Computed values

Compound  Case  Functional  Remark  Result
gas-phase reaction WCl5 + SiH(OSiH3)3 → W(Si(OSiH3)3)Cl4 + HCl  second reactant: a molecular model of a hydride; surface modeled: silica  ωB97M-V//ωB97X-D3(BJ)  not checked against measurements; the new group bends back onto the metal, which a surface may not allow; strong spin-orbit coupling is left out  reaction enthalpy at 298 K 53.1 kJ/mol; Gibbs energy of reaction at 100 °C and 1 bar 67.9 kJ/mol; Gibbs energy of reaction at 200 °C and 1 bar 71.0 kJ/mol; Gibbs energy of reaction at 300 °C and 1 bar 73.8 kJ/mol; Gibbs energy of reaction at 400 °C and 1 bar 76.3 kJ/mol
the gas-phase reaction CH3NC(CH3)NCO → CH3NC(CH3)N + CO  -  ωB97M-V//PBE0-D3(BJ)  not checked against measurements; unsure, as CCSD(T) disagrees; a species has a lower, rearranged form  reaction enthalpy at 298 K 304.9 kJ/mol
gas-phase reaction BCl2(NEtMe) → BCl2(NHMe) + C2H4  -  r2SCAN-D4//PBE0-D3(BJ)  not checked against measurements  reaction enthalpy at 298 K 82.5 kJ/mol
gas-phase reaction AlH2(CH3) → AlH2 + CH3  -  CCSD(T)//PBE0-D3(BJ)  not checked against measurements  reaction enthalpy at 298 K 341.9 kJ/mol